First-principles data

HSE06 predicts that C on O's site next to interstitial H in β-Ga2O3 [C2/m] (charge 0, spin 1/2, on the O site with 3 Ga at a mean 1.91 Å, about Cs symmetry, nucleus: Ga with 5 O at 1.94 to 2.08 Å and 1 C at 2.09 Å, 2.09 Å from the atom with the most spin, mean of 2 alike) (remark: this charge is never the stable one; the isotropic part lacks core polarization) has a smallest-magnitude principal value of the ⁶⁹Ga hyperfine tensor of 164 MHz, an intermediate-magnitude principal value of the ⁶⁹Ga hyperfine tensor of 165 MHz and a gallium-69 hyperfine parameter along the principal axis of strongest coupling of 242 MHz. HSE06 predicts that interstitial hydrogen (H_i) in hexagonal GaN (charge 0, spin 1/2, about C3v symmetry, nucleus: Ga with 4 N at 1.94 to 1.96 Å, 3.8 Å from the atom with the most spin, mean of 3 alike) (remark: this charge is never the stable one; rough, as it's sensitive to the k-mesh; the isotropic part lacks core polarization) has a smallest-magnitude principal value of the ⁶⁹Ga hyperfine tensor of 7.75 MHz, an intermediate-magnitude principal value of the ⁶⁹Ga hyperfine tensor of 8.20 MHz and a gallium-69 hyperfine parameter along the principal axis of strongest coupling of 11.1 MHz.